At the DFT (r2SCAN) level, a neutral molybdenum-site vacancy (next to 8 Mo) in WMo8 in I4/mmm (27-atom cell) (remark: doubtful) shows a mean density of states in a window of roughly ±0.4 eV centred on E_F of 0.629 states/eV per atom.